Computed values

r²SCAN+U predicts that InVO(PO4) (P-1) (at 300 K) has a lattice contribution to the thermal conductivity parallel to a of 5.5 W m⁻¹ K⁻¹, a κ_lat (b axis) of 6.5 W m⁻¹ K⁻¹ and a κ_lat (c axis) of 4.7 W m⁻¹ K⁻¹.

DFT (r2SCAN) gives barium copper tantalum oxide (Ba2CuTaO6) (Fm-3m) (calculated at 600 K) a lattice thermal conductivity (k_L) of 3.8 W m⁻¹ K⁻¹, a lattice contribution to thermal conductivity in the isotopically pure limit of 3.8 W m⁻¹ K⁻¹, a lattice thermal conductivity at a grain size of 100 nm of 3.0 W m⁻¹ K⁻¹, a lattice contribution to the thermal diffusivity of 1.3 mm²/s, a constant-volume heat capacity of 3.00 MJ/(m³ K) and an anharmonic linewidth/frequency (heat-capacity-weighted, %) of 4.0.

r²SCAN+U predicts that lithium nickel oxide (Li2NiO3) (C2/m) (calculated at 600 K) has a lattice contribution to the thermal conductivity parallel to a of 6.8 W m⁻¹ K⁻¹, a κ_lat (b axis) of 6.4 W m⁻¹ K⁻¹ and a κ_lat (c axis) of 4.1 W m⁻¹ K⁻¹.

r²SCAN+rVV10 predicts that CsGdMnSe3 (Cmcm) (at 300 K) has a lattice contribution to the thermal conductivity parallel to a of 2.4 W m⁻¹ K⁻¹, a κ_lat (b axis) of 0.69 W m⁻¹ K⁻¹ and a κ_lat (c axis) of 1.4 W m⁻¹ K⁻¹.